Computed values

## fluorine-functionalized amorphous HfO$_2$ at a coverage of 6.7 F/nm², reaction F* + Hf(NEtMe)4 → NEtMe* + HfF(NEtMe)3 (Hf(NEtMe)4 = tetrakis(ethylmethylamido)hafnium), 1.19 nm² supercell, gas pressure 10 Pa
transition-state theory on optB88-vdW//r2SCAN+rVV10 results
remark: not checked against measurements; one patch of a glass that a learned potential made; the slab has a lower form
Arrhenius activation energy for product desorption into the gas phase at 250 °C: 1.95 eV
decadic logarithm of the rate constant for release of the gaseous product from the surface in s⁻¹ at 250 °C: 3.5